Simulation summary

When Rb₂CaSnO₄ (Pbcn, no. 60) is calculated with r²SCAN+rVV10, the theoretical band gap is 3.21 eV.

We ran hybrid DFT (HSE06) on Sr₅Sn₂P₆ (Pbam, no. 55) and found that its theoretical smallest direct band-gap energy Eg,dir is 0.82 eV and its theoretical band gap with SOC is 0.74 eV.